compound; symmetry; system; functional; remark; result; lab value
hcp titanium; -; -; DFT-PBEsol; without LO-TO splitting; highest optical phonon frequency at Γ 197 cm^-1; -
Sr2HfSnO6; P4/mmm; -; DFT-PBE; -; ΔE_f -2.8 eV/atom; -
NaLaZr2O6; Cm; -; SevenNet-0 (machine-learned potential); -; atomic volume 15 Å^3/atom; -
Ba2CoB6O12; R-3, No. 148; -; DFT-PBE; doubtful: it includes the strain energy of another functional's geometry; ΔE_f -2.5 eV/atom; -
MgAg2SiS4; I-4, No. 82; -; BLYP; -; CBM effective mass 0.22 m_e; -
sodium orthothiostannate; P-421c, No. 114; -2% [110] uniaxial strain; DFT (LDA); -; calculated VBM–CBM gap 2.0 eV; unstrained Na4SnS4 (tetragonal, second modification): band gap = 3.25 eV
MnZn3; Pm-3m, No. 221; -; DFT-PBEsol; not the ground state; "mean density of states in a window of roughly ±0.2 eV centred on E_F 0.547 states/eV per atom; mean magnitude of the group velocity on the Fermi surface 4.827 10⁵ m/s; spin polarization near the Fermi level -15.31 %; VRH shear modulus G 59.86 GPa; Young's modulus E in the Hill approximation 150.5 GPa; C11 154.1 GPa"; -
1T-platinum disulphide; P-3m1, No. 164; -2.4% (0001) biaxial strain; GFN1-xTB (tight binding); -; lowest zone-center optical phonon frequency (negative if imaginary) -312.6 cm^-1; -
β-quartz silicon(IV) oxide; -; +1.5% [1-100] uniaxial strain; DFT (LDA); -; CBM effective mass 0.53 m_e; SiO2 (amorphous): electron mass = 0.5 m_e (film, tunnelling effective mass, thermally grown thin oxide, Fowler-Nordheim tunnelling)
Co3Ni3Sb2; P4mm, No. 99; -0.5% [100] uniaxial strain; SevenNet-l3i5 (machine-learned potential); -; atomic volume 13 Å^3/atom; -
Pb2Si2CGe3; Pm, No. 6; -; r2SCAN+rVV10; -; calculated VBM–CBM gap 0.0 eV; -
NaSn2As2; R-3m, No. 166; -; DFT (LDA); -; ΔE_f -0.3 eV/atom; -
RuCo; Cmmm, No. 65; -; DFT-PBEsol; -; atomic volume 12 Å^3/atom; -
double perovskite Sr2AlSbO6; -; -; WC; -; CBM effective mass 0.30 m_e; -
TiVO4; P21/m, No. 11; -; DFT-PBE; -; atomic volume 16 Å^3/atom; -
W2TeSe3; -; free-standing 2D crystal; DFT-r2SCAN; -; calculated VBM–CBM gap 1.5 eV; -